With PBEsol, we obtain for ordered Ga0.4In0.6N (I4/mmm, No. 139) a volume of 11 Å³/atom.